| formula | symmetry | case | method | result |
|---|---|---|---|---|
| trigonal VWC | P3m1 | - | DFT-PBE | volume 12 Å³ per atom |
| tetragonal K3CrF7 | P4/mbm | -1.5% uniaxial strain along [100] | revPBE | net moment 0.2 μB per atom |
| orthorhombic Ba2SnTiO6 | Amm2 | - | DFT-PBEsol | energy of formation -2.8 eV per atom |
| monoclinic InScN2 | Cm | - | DFT-PBEsol | static permittivity 13 |
| orthorhombic NiAl2 | Immm | -0.8% biaxial strain in the (001) plane | DFT-r2SCAN | calculated band gap 0.0 eV |
| SnGeO2 | - | sheet, +1.2% uniaxial strain along a shortest lattice vector | HSEsol | electron affinity 2.3 eV |
| cubic GeSnO3 | Pm-3m | on the lattice of GeTiO3 | SevenNet-l3i5 (machine-learned potential) | shear modulus (Hill average) 91.94 GPa; Young's modulus (Hill average) 252.1 GPa; elastic constant C11 544.5 GPa; elastic constant C12 215.3 GPa; elastic constant C44 60.96 GPa; Poisson's ratio (Hill average) 0.371 |
| trigonal TlCrMo2O8 | P-3m1 | - | PBE+U | energy of formation -2.0 eV per atom |